Computed values

Task: estimate the PET-OMat-S (machine-learned potential) result for substitutional cadmium on the silver site (Cd_Ag) in Sn3AgAu3 in R-3, #148 (1 in every 4 substituted).
Answer: energy of substitution -0.1 eV

Q: What does r2SCAN+SOC give for substitutional tin on the silicon site (Sn_Si) in Zr2Si in I4/mcm, #140 (1 in every 8 substituted)?
A: The energy of substitution is 1.2 eV.

Task: estimate the PET-OMat-S (machine-learned potential) result for substitutional titanium on the tin site (Ti_Sn) in SnIr in P-3m1, #164 (1 in every 18 substituted).
Answer: energy of substitution -0.4 eV

Q: What does SevenNet-l3i5 (machine-learned potential) give for substitutional sulfur on the tellurium site (S_Te) (5-fold site) in a sheet of SnGeTe2 (1 in every 18 substituted)?
A: The energy of substitution is -0.4 eV.

Task: estimate the r2SCAN+SOC result for Sb substituting for Sn in Y5Sn3 in P63/mcm (1 in 12) (remark: doubtful: it includes the strain energy of another functional's geometry).
Answer: energy of substitution -0.7 eV

Q: What does r2SCAN+D3(BJ) give for substitutional selenium on the sulfur site (Se_S) in InSbS in C2/m, #12 (1 in every 12 substituted)?
A: The energy of substitution is 0.2 eV.

Task: estimate the DFT (LDA) result for Sn substituting for Te in stannite Cu2ZnSiTe4 in I-42m (1 in 16).
Answer: energy of substitution 1.5 eV

Q: What does DFT-PBEsol give for substitutional selenium on the sulfur site (Se_S) in SnY4N2S in P-6m2, #187 (1 in every 4 substituted)?
A: The energy of substitution is 0.7 eV.

Task: estimate the DFT-PBEsol result for substitutional iridium on the gallium site (Ir_Ga) in zinc-blende GaSb in F-43m, #216 (1 in every 16 substituted) (remark: doubtful).
Answer: energy of substitution 1.7 eV

Task: estimate the DFT-HSE06 result for substitutional gallium on the boron site (Ga_B) in Pt3B2 in R-3c, #167 (1 in every 16 substituted).
Answer: energy of substitution 0.0 eV

Q: What does DFT-PBEsol give for La substituting for K in KAg2 in P63/mmc (1 in 12) (remark: doubtful)?
A: The energy of substitution is -0.7 eV.

Q: What does DFT-r2SCAN give for substitutional hafnium on the vanadium site (Hf_V) (next to 3 Ge and 7 Si) in Mo2V2Ge3Si5 in Amm2, #38 (1 in every 6 substituted)?
A: The energy of substitution is 0.5 eV.

Q: What does DFT-HSE06 give for Cl substituting for Se (site 1 of 2) in Sc5SbSe4 in C2/m (1 in 12)?
A: The energy of substitution is 1.1 eV.

Q: What does r2SCAN+rVV10 give for Sn substituting for Co in FeCo2Ga in Fm-3m (1 in 16)?
A: The energy of substitution is 2.4 eV.

Q: What does PET-OMat-S (machine-learned potential) give for substitutional palladium on the boron site (Pd_B) in low-pressure Mg3BN3 (1 in every 8 substituted)?
A: The energy of substitution is 5.1 eV.

Task: estimate the DFT-r2SCAN result for substitutional magnesium on the indium site (Mg_In) in InAuHf in P-6m2, #187 (1 in every 12 substituted) (remark: doubtful: the cells may differ in a second way, such as a distortion that only some of them made, so their differences needn't come from the stated change).
Answer: energy of substitution 0.1 eV